Simulation summary

Calculations on the CdZn$_2$Te$_3$(100) surface (No. 119) (6.6 Å slab) with DFT-r2SCAN yield an IP of 5.41 eV.
With DFT-PBE, we obtain for the B19 TiPd(110) surface (9.6 Å slab) a D(E) averaged from about 0.2 eV below to about 0.2 eV above E$_F$ of 1.218 states/eV per atom.